DFT results

- H_i near the a-SiO2/1L-MoS2 interface, 0.4 Å into the monolayer MoS2 from interface 2, bonded to 1 O at charge +1, bonded to 1 S at charge -1: r²SCAN+rVV10 (remark: one site in one model; includes a wider rearrangement of the stack; the same calculation in HSE06 missed its lab check) effective electron correlation energy, U_eff, of the defect in charge state 0 -0.15 eV
- interstitial O near the interface of amorphous HfO2 on amorphous SiO2, 1.0 Å into the amorphous HfO2 from interface 2, bonded to 2 Hf + 1 O at charge +2, bonded to 2 Hf + 1 Si at charge -2: hybrid DFT (HSE06) (remark: one site in one model; the defect moves or rebonds away from this site; this method missed its lab check) effective electron correlation energy, U_eff, of the defect in charge state +1 -1.10 eV, effective electron correlation energy, U_eff, of the defect in charge state 0 2.11 eV
- interstitial oxygen close to the interface between Al2O3 and GaN(0001), 2.2 Å into the GaN from interface 1, the Ga face, (0001), of GaN against Al2O3, bonded to 4 Ga at charge +2, bonded to 3 Ga at charge -2: TASK (remark: one site in one model; includes a wider rearrangement of the stack; the defect moves or rebonds away from this site; its depth differs with its charge; the same calculation in HSE06 missed its lab check) effective electron correlation energy, U_eff, of the defect in charge state +1 1.00 eV, effective electron correlation energy, U_eff, of the defect in charge state 0 1.14 eV
- near-interfacial V_O in an amorphous ZrO2/Al2O3 bilayer, both layers amorphous, 0.6 Å into the amorphous ZrO2 from interface 1, at a site bonded to 3 Zr: TASK (remark: one site in one model; not converged with the cell's size; a lower structure may be missing; the same calculation in HSE06 missed its lab check) effective electron correlation energy, U_eff, of the defect in charge state +1 -0.14 eV
- gallium vacancy near the interface of SiO2 with the two polar faces of Al0.25Ga0.75N, 0.8 Å into the Al0.25Ga0.75N from interface 1, the metal face, (0001), of Al0.25Ga0.75N against SiO2, at a site bonded to 3 N + 1 O: hybrid DFT (HSE06) (remark: one site in one model; includes a wider rearrangement of the stack; this method missed its lab check) effective electron correlation energy, U_eff, of the defect in charge state +1 0.28 eV
- an O vacancy near the interface of Al2SiO5 on GaN(0001), 3.3 Å into the amorphous Al2SiO5 from interface 1, the Ga face, (0001), of GaN against Al2SiO5, at a site bonded to 2 Al + 1 Si: hybrid DFT (HSE06) (remark: one site in one model; includes a wider rearrangement of the stack; not converged with the cell's size; a lower structure may be missing; this method missed its lab check) effective electron correlation energy, U_eff, of the defect in charge state +1 -2.72 eV
- substitutional W on the Hf site near the interface of amorphous HfO2 on monolayer WS2, 2.2 Å into the amorphous HfO2 from interface 1, at a site bonded to 7 O: HSE06+D3(BJ) (remark: one site in one model; the defect moves or rebonds away from this site; not converged with the cell's size; its depth differs with its charge; this method missed its lab check) effective electron correlation energy, U_eff, of the defect in charge state +1 0.61 eV, effective electron correlation energy, U_eff, of the defect in charge state 0 -0.41 eV
- interstitial H near the interface of pseudomorphic Ge on Si(001), 7.3 Å into the Ge from interface 1, bonded to 2 Ge at charge +1, bonded to 1 Ge at charge -1: TASK (remark: one site in one model; a charge may be bound only by the small cell; the same calculation in HSE06 missed its lab check) effective electron correlation energy, U_eff, of the defect in charge state 0 -0.43 eV
- amorphous gallium zinc oxide (Ga:Zn = 5:1 in atomic ratio) with interstitial oxygen, at a site where it rests at charge 0 as a peroxide ion, with O bonded to Ga at 1.92 Å, Ga at 2.02 Å, and O bonded to Zn at 1.99 Å, Ga at 2.05 Å: HSE06 (relaxed in HSE06) (remark: a learned potential made the glass; not checked against measurements, and a related check on crystals missed; one site in one model) correlation energy U -0.17 eV
- substitutional nitrogen (N_O) near the interface in an amorphous Al2O3-on-InGa3Zn2O8 stack, both layers amorphous, 6.3 Å into the amorphous InGa3Zn2O8 from interface 1, at a site bonded to 1 Ga + 2 In + 1 Zn: HISS (remark: one site in one model; includes a wider rearrangement of the stack; not converged with the cell's size; its depth differs with its charge; the same calculation in HSE06 missed its lab check) effective electron correlation energy, U_eff, of the defect in charge state +1 -0.01 eV
- near-interfacial V_O in an amorphous ZrO2/SiO2 bilayer, both layers amorphous, 1.4 Å into the amorphous SiO2 from interface 2, at a site bonded to 2 Si + 1 Zr: DFT (r2SCAN) (remark: one site in one model; not converged with the cell's size; the same calculation in HSE06 missed its lab check) effective electron correlation energy, U_eff, of the defect in charge state 0 1.95 eV
- substitutional zinc (Zn_Hf) near the interface in an amorphous HfO2-on-InGaZn4O7 stack, both layers amorphous, 1.1 Å into the amorphous HfO2 from interface 2, at a site bonded to 6 O: DFT (r2SCAN) (remark: one site in one model; involves a charge at which the stack's own anions bond to each other; not converged with the cell's size; the same calculation in HSE06 missed its lab check) effective electron correlation energy, U_eff, of the defect in charge state -1 0.04 eV
- near-interfacial V_O in an amorphous Al2O3/SiO2 bilayer, both layers amorphous, 3.2 Å into the amorphous Al2O3 from interface 2, at a site bonded to 3 Al: DFT (r2SCAN) (remark: one site in one model; not converged with the cell's size; an unsure charge correction; a lower structure may be missing; the same calculation in HSE06 missed its lab check) effective electron correlation energy, U_eff, of the defect in charge state +1 -0.79 eV
- N on O's site near the interface of amorphous Al2O3 on amorphous In3GaZn2O8, 0.1 Å into the amorphous In3GaZn2O8 from interface 1, at a site bonded to 1 Al + 1 Ga + 1 In: TASK (remark: one site in one model; includes a wider rearrangement of the stack; not converged with the cell's size; an unsure charge correction; its depth differs with its charge; the same calculation in HSE06 missed its lab check) effective electron correlation energy, U_eff, of the defect in charge state +4 0.81 eV, effective electron correlation energy, U_eff, of the defect in charge state +3 0.86 eV, effective electron correlation energy, U_eff, of the defect in charge state +2 -0.29 eV
- H at an interstitial site near the interface between (001)-oriented silicon and its SiO2 overlayer in model 2, 3.9 Å into the amorphous SiO2 from interface 1, bonded to 1 H at charge +1, bonded to 1 H at charge -1: DFT (r2SCAN) (remark: one site in one model; its rebonding leaves an atom further out short of a bond; the defect moves or rebonds away from this site; the same calculation in HSE06 missed its lab check) effective electron correlation energy, U_eff, of the defect in charge state 0 0.70 eV
- N-for-O substitution near the SiO2/Si3N4 interface, 0.3 Å into the amorphous Si3N4 from interface 2, at a site bonded to 2 Si: hybrid DFT (HSE06) (remark: one site in one model; this method missed its lab check) effective electron correlation energy, U_eff, of the defect in charge state 0 0.99 eV